Simulation summary

gas-phase reaction of (η5-C5H5)In with CH3OH to form In(CH3O) and C5H6 by ωB97M-V//ωB97X-D3(BJ) (remark: this method missed its lab check on activation energies; the saddle lies below the separated products) -> ΔH‡(298 K) relative to separated reactants on the singlet surface 62.0 kJ mol⁻¹
ZnSnO3 with an amorphous structure, reaction Zn-O + NH3 → Zn-NH2 + H-O of one molecule with one Zn-O bond, at one 1.92 Å bond picked for a low transition state, with the attacked Zn bonded to 4 O, and the leaving O to 2 Zn and 1 Sn at angles of 123° and 125° to the bond, before the molecule comes by r2SCAN+rVV10 (remark: a learned potential made the glass) -> net Bader charge of the zinc atom under attack 1.29 e, Bader charge on the leaving O atom -1.28 e